HSE06 predicts that F at an O vacancy near the interface of SiO2 with Si-strained Si0.75Ge0.25(001) (at a depth of 0.4 Å in amorphous SiO2 from interface 1) (remark: one site in one model; one charge is only metastable; its depth differs with its charge; this method missed its lab check) has an ε(0/-1) − E_VBM, Si0.75Ge0.25 of 0.92 eV.